Calculated properties

## RuTiAl2 in Fm-3m, on the lattice of RuNiAl2
MACE-MPA-0 (machine-learned potential) results
elastic constant C$_{11}$: 222.7 GPa
elastic constant C$_{12}$: 277.9 GPa
elastic constant C$_{44}$: 161.9 GPa

## SnGeSe4 in I-4, -0.75% biaxial strain in the (001) plane
MS2 results
m$_{e}$*: 0.29 m0

## cubic GaLi$_{3}$ in Fm$\bar{3}$m, +1% uniaxial strain along [111]
DFT (PBE) results
calculated band gap: 0.0 eV

## rhombohedral N$_{5}$Ti$_{3}$Zr$_{2}$ in R$\bar{3}$m, +3% biaxial strain in the (0001) plane
MACE-MPA-0 (machine-learned potential) results
average volume per atom: 11 Å³/atom

## cubic SeZn, -2.25% biaxial strain in the (110) plane, other dimensions held
GW (G₀W₀@PBE) results
calculated lowest direct bandgap: 2.526 eV
measured: unstrained SeZn (F-43m): band gap = 2.58 eV (298 K, direct)

## monoclinic GeN$_{2}$OSi in Cm, -0.5% biaxial strain in the (001) plane
GLLB-SC results
m$_{e}$*: 0.46 m0

## Ag3Al5 in Amm2
EAM (force field) results
bulk elastic modulus: 102 GPa

## tetragonal CdCu$_{3}$Mg$_{2}$P$_{4}$ in P$\bar{4}$2m
TPSS results
density of states N(E) averaged over approximately E$_{F}$ ± 0.2 eV: 0.493 states/eV per atom

## cubic Fe$_{3}$Sb in Pm$\bar{3}$m
DFT (PBE) results
net magnetization: 1.9 μ_B/atom

## hexagonal NaSSeV in P$\bar{6}$m2
PET-OMAD-S+D3(BJ) (machine-learned potential) results
enthalpy of formation: -1.1 eV per atom

## orthorhombic Si$_{4}$TiW in F222
DFT (PBE) results
average volume per atom: 14 Å³/atom

## tetragonal Ca$_{2}$O$_{6}$TaTi in P4/mmm
r2SCAN meta-GGA results
density of states N(E) averaged over approximately E$_{F}$ ± 0.2 eV: 0.205 states/eV per atom

## trigonal S$_{2}$Si in P3$_{2}$21
DFT (PBEsol) results
bulk elastic modulus: 35 GPa

## monoclinic O$_{4}$TiV in P2$_{1}$/m
DFT (PBEsol) results
maximum site-projected spin moment: 0.650 μ_B

## trigonal C$_{2}$SiZr in P3m1
DFT (PBEsol) results
mass density: 4.518 g/cc
nearest-neighbor distance averaged over all atoms: 1.988 Å
lattice parameter a: 3.300 Å
length of lattice vector c: 11.17 Å
average nearest-neighbor distance at the 4-coordinate Zr site: 2.136 Å

## rhombohedral Li$_{8}$O$_{6}$Zr in R$\bar{3}$, at 9 GPa
SCAN results
hole effective mass m$_{h}$* harmonically averaged over directions: 1.596 m0